DFT results

Crystal & Symmetry & System & Theory & Distance between the Ti-N neighbours that the load stretches most (at 0% tensile strain) [Å] & Distance between the Ti-N neighbours that the load stretches most (at 1% tensile strain) [Å] & Distance between the Ti-N neighbours that the load stretches most (at 2.5% tensile strain) [Å] & Distance between the Ti-N neighbours that the load stretches most (at 5% tensile strain) [Å] & Distance between the Ti-N neighbours that the load stretches most (at 7.5% tensile strain) [Å] & Distance between the Ti-N neighbours that the load stretches most (at 10% tensile strain) [Å] \\
\hline
TiN (titanium nitride) & Fm3̄m, cubic & ordered alloy with Hf substituting for 1 of 8 Ti atoms, neutral Ti7HfN8 cell of symmetry Fm-3m, in tension along [100], other stresses relaxed & r2SCAN & 2.103 & 2.128 & 2.165 & 2.229 & 2.295 & 2.363 \\